We ran r²SCAN on r²SCAN+rVV10 geometries on a surface O atom (bonded to H and Si; donating an H bond to O; 0.8 Å below the adsorbate-free surface's top heavy atom) beside reacted HCOOH (split into CHO2 (on Si) and H (on O)) on dried a-SiO2 slab with a free OH coverage of 1.4 nm⁻² and strained Si exposed at the surface (coverage 0.69 per nm²) (remark: one small patch, and a learned potential made the glass; the surface is metastable, as it has a lower form; other products may be lower) and found that its Bader charge of O (ground state) is -1.49 e and its Bader charge of O (with the core hole, counting its charge) is -0.85 e.